DFT results

model SiOCH: methylated a-SiO₂, 2.8 Si-CH₃ nm⁻², 1.4 OH nm⁻², reaction O-H* + Si(NCO)4 → O-Si(NCO)3* + HNCO at a full inhibitor layer of (dimethylamino)trimethylsilane (bound by SiMe3(NMe2) + H* → SiC3H9* + C2H7N; 0.7 per nm²), 1.45 nm² cell, gas at 10 Pa / transition-state theory on HSE06-D3(BJ)//r2SCAN+rVV10 (remark: not checked against measurements; one patch of a glass that a learned potential made; the slab may have a lower form; with estimated vibrations) / Arrhenius activation energy at 250 °C, relative to the adsorbed state: 1.80 eV / log10 of the rate constant from the adsorbed state in s⁻¹ at 250 °C: -6.3 / log10(k_rev/s⁻¹) at 250 °C: -4.3 / k_B T² d ln k_des/dT for the gaseous product at 250 °C: 0.27 eV / log10 of the rate coefficient for desorption of the gaseous product in s⁻¹ at 250 °C: 12.6 / log10 of the reaction probability at 250 °C: -17.0